amorphous indium-zinc oxide (5:1 In:Zn), O atom (bonded to 4 In; 2.95 Å from the defect) at an O vacancy holding two H (charge 0; as two H on metals; the missing O was bonded to 3 In; nearest metals In at 1.8 Å, In at 2.2 Å, In at 2.3 Å, In at 3.1 Å and In at 3.3 Å) by HSE06 on r2SCAN geometries (remark: such values missed their lab check; a learned potential made the glass; includes a lasting rearrangement of the glass) -> nuclear quadrupole coupling constant C_Q of ¹⁷O 1.95 MHz
atomic nitrogen occupying a subsurface interstice of cobalt/silicon-terminated CoSi(100), areal nitrogen concentration 1.3 nm⁻², lowest-energy configuration with the atom 2.15–4.3 Å below the surface by BEEF-vdW on rescaled rev-vdW-DF2 geometries (remark: the same calculation in rev-vdW-DF2 missed its lab check on pure metals) -> E_rel with respect to N_ads 2.42 eV
Σ5 (210)[001] symmetric tilt grain boundary in CsCl-type NiAl, loaded normal to the GB at 0 K, lateral dimensions fixed, 88-site bicrystal, minimum width 5.7 Å, GB spacing 14 Å, 450 eV cutoff, strain relative to the clean bicrystal length, tension positive by DFT-PBEsol (remark: not fully relaxed) -> normal component of stress at 15% extension 12.3 GPa, normal component of stress at 18% extension 13.0 GPa, normal component of stress at 21% extension 12.5 GPa
bare Rh(111), ordered monolayer of the phosphonic acid C11H23O3P (R-PO(OH)2 → RPO3H* + ½ H2, R = undec-10-enyl), 4.6 molecules per nm², 2 per cell by BEEF-vdW on rev-vdW-DF2 geometries (remark: not checked against measurements) -> energy change per molecule on reaction of the gas with the uncoated surface (negative if energy is released) -1.62 eV, work function of the unfunctionalized surface 5.36 eV